Computed values

Formula; Space group; Functional; Electron band mass [mₑ]
AlICl6; P2_1; r2SCAN+rVV10; 8.00
Na2LaSmS4; P2/m; r²SCAN; 0.65
Hg2Cd2ZnSe5; I-4m2; r2SCAN+rVV10; 0.05
Sr4MnTi3O12; Im-3m; r2SCAN+U; 0.81
C2H10AlB5N2O10; Pc; r2SCAN+rVV10; 1.20
Ag2MnCr2S6; C2/m; r²SCAN; 2.10
AgHg2AlS4; I-42m; r²SCAN; 0.15
SrScO(BO3); Pnma; r²SCAN; 2.70
CmSeBr; P2_1/c; r2SCAN+rVV10; 14.00
Fr2Al2Sb2O7; P-3m1; r²SCAN; 0.82
Cs3PtH5; P4/mbm; r²SCAN; 0.86
PbCoOsO6; P312; r2SCAN+U; 0.81
alpha-FeC2O4·2H2O; -; r2SCAN+U+rVV10; 4.00
Li2MnWO6; R3; r2SCAN+U; 0.71
Cs4HSeCl; I4mm; r2SCAN+rVV10; 0.45
SrSnBr4; P2/m; r2SCAN+rVV10; 0.79